First-principles data

1. ThRaP2 (R-3m): r2SCAN+rVV10 shifted to the HSE06 gap calculated offset of the absorption onset above the band gap 0.16 eV, direct optical absorption onset E_onset at 10 μm⁻¹ 1.24 eV, α_direct at λ = 589 nm 18 per μm, theoretical maximum power conversion efficiency of a 0.5 μm thick solar cell from direct absorption 24.3 %
2. C14H9F3N3 (P-1): r2SCAN+rVV10 shifted to the HSE06 gap calculated offset of the absorption onset above the band gap 0.03 eV, direct optical absorption onset E_onset at 10 μm⁻¹ 3.29 eV, α_direct at λ = 589 nm 0.00 per μm, theoretical maximum power conversion efficiency of a 0.5 μm thick solar cell from direct absorption 4.5 %